Simulation summary

monoclinic ZrTi2Pt3GeSi2 (Cm) was studied in HSE12s, where its maximum zone-centre vibrational frequency of the computational cell equals 365.5 cm⁻¹.

Within r²SCAN, Si3GeO8 (P1) is found to have a maximum zone-centre vibrational frequency of the computational cell of 1160 cm⁻¹ and a mixing energy relative to SiO2 and GeO2 in the I-4 structure of 8.080 meV atom⁻¹.

Within HSE12, orthorhombic Ta4Nb2Mo (Cmmm) (remark: doubtful: differences from other cells or methods may come from unequal k-meshes, smearings or other settings) is found to have a maximum zone-centre vibrational frequency of the computational cell of 325.1 cm⁻¹.

Within MACE-MPA-0 (machine-learned potential), orthorhombic TaVMn2 (Cmmm) is found to have a maximum zone-centre vibrational frequency of the computational cell of 273.1 cm⁻¹.

monoclinic Rb2CaSnO4 (P2/m) was studied in r²SCAN, where its maximum zone-centre vibrational frequency of the computational cell equals 523.3 cm⁻¹.

triclinic Hf3SeS4Te (P1) was studied in HSE06+D3, where its maximum zone-centre vibrational frequency of the computational cell equals 320.6 cm⁻¹ and its mixing energy relative to Hf3Se5Te and Hf3S5Te in the R3 structure equals -0.086 meV atom⁻¹.

Within GGA-PBEsol, 2H delafossite GaCuO2 is found to have a maximum zone-centre vibrational frequency of the computational cell of 749.3 cm⁻¹.

Within HSE, Pb6S2TeSe3 (Cm) is found to have a maximum zone-centre vibrational frequency of the computational cell of 197.7 cm⁻¹ and a mixing energy relative to Pb3STe2 and Pb3SSe2 in the P-3m1 structure of 6.379 meV atom⁻¹.

Within GGA-PBEsol, monoclinic Ac2YTl3Te6 (C2/m) is found to have a maximum zone-centre vibrational frequency of the computational cell of 141.9 cm⁻¹ and a mixing energy relative to AcTlTe2 and YTlTe2 in the R-3m structure of 8.105 meV atom⁻¹.

chalcopyrite MgSnAs2 (I-42d) was studied in PET-OMat-S (machine-learned potential), where its maximum zone-centre vibrational frequency of the computational cell equals 273.3 cm⁻¹.

Within DFT-LDA, Cd2Zn2STe2Se (Pm) is found to have a maximum zone-centre vibrational frequency of the computational cell of 287.4 cm⁻¹.

triclinic InTe (P-1) was studied in r²SCAN+D3(BJ), where its maximum zone-centre vibrational frequency of the computational cell equals 194.1 cm⁻¹.

Within r²SCAN, tetragonal LiClF4 (I-4) is found to have a maximum zone-centre vibrational frequency of the computational cell of 602.3 cm⁻¹.

Within r²SCAN+D3(BJ), monoclinic HfSe2Br2 (C2/m) is found to have a maximum zone-centre vibrational frequency of the computational cell of 316.9 cm⁻¹.

tetragonal FeTaO4 (I-4m2) (ε_biax = -2.4% in the (001) plane) was studied in GGA-PBEsol, where its maximum zone-centre vibrational frequency of the computational cell equals 984.0 cm⁻¹, its energy relative to the unstrained structure equals 13.41 meV atom⁻¹ and its average in-plane stress (tensile positive) equals -7.298 GPa.

Within HISS, K2I2BrCl (P1) is found to have a maximum zone-centre vibrational frequency of the computational cell of 207.9 cm⁻¹.